Computed values

Formula & Case & Theory & Shortest Si–O distance around Si (×4) [angstrom] & k$_{stretch}$(Si–O) for the 4 nearest O atoms [eV/Å²] & 5th to 6th shortest Si–O interatomic distance [angstrom] & Bond-stretching force constant k between Si and its 5th through 6th closest O atoms [eV/Å²] \\
\hline
tetragonal germanium dioxide & Si on the Ge site, zero net charge & GGA-PBEsol & 1.81 & 5.0 & 1.85 & 1.4 \\